RhBi2 (P21/c) by r2SCAN+SOC => electronic density of states near the Fermi level (within about 0.4 eV) 0.337 states/eV per atom
Cu4Y (I4/mmm, tetragonal), (001) face, 8.9 Å thick layer by BEEF-vdW => WF 3.64 eV